At the r2SCAN+rVV10 level, triclinic BrCl6RbRu in P1 shows an electron effective mass along [01−1] of 5.2 m0 and an effective electron mass at 17° to the a* axis of 41 m0.
At the r2SCAN level, CaZr(AsO4)2 in I-4m2 shows an electron effective mass in the ab plane of 0.52 m0 and an effective electron mass in the c direction of 0.84 m0.
At the r2SCAN+U level, tetragonal CrF3Tl in P4/mbm shows an electron effective mass in the ab plane of 0.59 m0 and an effective electron mass in the c direction of 0.51 m0.
According to r2SCAN+rVV10, monoclinic C12H14N2O8S2 in P21/c has an electron effective mass along a of 2.0 m0, an electron effective mass along the b axis of 30 m0 and an effective electron mass in the c direction of 32 m0.
At the r2SCAN level, tetragonal N5Nd2PTh in I4/mcm shows an electron effective mass in the ab plane of 1.4 m0 and an effective electron mass in the c direction of 0.58 m0.
At the r2SCAN level, M-type LuTaO4 in C2/c shows a me* (6° from [001]) of 1.2 m0, an effective electron mass at 6° to the a* axis of 2.1 m0 and an electron effective mass along the b axis of 2.2 m0.
At the r2SCAN level, C2Sr-II in C2/c shows an electron effective mass along a direction 33° from the reciprocal axis c* of 0.38 m0, an electron effective mass along the b axis of 0.39 m0 and an effective mass of electrons at an angle of 33° to the crystallographic a axis of 1.6 m0.
According to r2SCAN, orthorhombic Ag3AsS4 in Pmn21 has an electron effective mass along a of 0.19 m0, an electron effective mass along the b axis of 0.19 m0 and an effective electron mass in the c direction of 0.22 m0.